{"compound": "lanthanum chromium oxide La₂CrO₆", "space_group": "C2/c", "system": "(0 0 1) surface plane, 12.0 Å film", "method": "HSE06", "mean distance to the nearest neighbour [Å]": 1.927, "distance between the film's outermost nuclei [Å]": 10.88, "shortest distance between two atoms [Å]": 1.611}
{"compound": "Sb₂SSe₂", "space_group": "C2/m", "method": "rVV10", "volume [Å³/atom]": 27}
{"compound": "Ga₃As₂Sb", "space_group": "P31m", "system": "(101̄0) surface plane, 12.3 Å film", "method": "r²SCAN", "ionization potential [eV]": 5.0}
{"compound": "V2W", "space_group": "Fd-3m", "system": "neutral W vacancy, 24-atom cell, W-rich", "method": "HSE06", "remark": "doubtful: it includes the strain energy of another functional's geometry", "formation energy [eV]": 6.5}
{"compound": "strontium niobium oxide SrNbO₃", "space_group": "Pnma", "system": "(0 0 1) surface plane, 5.7 Å film", "method": "r2SCAN+D3(BJ)-ATM", "theoretical band gap [eV]": 0.0}
{"compound": "Pt₄S₃Te₅", "space_group": "P3m1", "system": "Se_Te defect (site 2 of 5), 1 in 20", "method": "SCAN+rVV10", "substitution energy [eV]": 0.0}
{"compound": "monoclinic scandium(III) oxide", "system": "Na-on-Sc substitution (site 3 of 3), on 1 of 12 sublattice sites", "method": "revM11", "remark": "doubtful: a hybrid seldom loses a moment, so this one has probably kept a false state from its start", "theoretical widest gap near the Fermi level [eV]": 7.351, "theoretical gap between filled and empty levels [eV]": 7.351, "net spin moment of the cell [μB]": 0.001, "largest spin moment on one atom [μB]": 0.708, "experimental value": "undoped Sc2O3 (Ia-3): band gap = 5.7 eV"}
{"compound": "Mg2Cd2Hg4Te3Se5", "space_group": "I4mm", "method": "r²SCAN", "volume [Å³/atom]": 25}
{"compound": "La2Ir3PtSn4", "space_group": "P-4m2", "system": "neutral Ir vacancy (5-fold site), 30-atom cell", "method": "PBEsol", "density of states within about 0.4 eV of the Fermi level [states/eV per atom]": 0.658}
{"compound": "H₆AlO₄I", "space_group": "C2/c", "system": "Ge_Al defect, 1 in 4", "method": "PBEsol", "net spin moment of the cell [μB]": 1, "largest spin moment on one atom [μB]": 0.252}
{"compound": "titanium niobium selenide TiNbSe", "space_group": "P4/nmm", "system": "P_Se defect, 1 in 8", "method": "GFN1-xTB (tight binding)", "density of states within about 0.4 eV of the Fermi level [states/eV per atom]": 2.524}
{"compound": "Y₆NiSn₂ intermetallic", "space_group": "P6̄2m", "system": "Ge_Sn defect, 1 in 6", "method": "r²SCAN", "lattice constant a [Å]": 8.439, "lattice constant c [Å]": 3.934, "mean distance from the doped site to its 11 nearest neighbours [Å]": 3.323, "change in volume per atom [%]": -1.359}